crystal & symmetry & method & remark & ΔE$_{mix}$ vs. P4/mmm Sr$_6$SnGeO$_2$ and P4/mmm Ca$_6$SnGeO$_2$ [meV per atom] \\
\hline
Sr$_5$CaSnGeO$_2$ & Amm2, no. 38 & DFT-PBE & doubtful: it includes the strain energy of another functional's geometry & 5.929 \\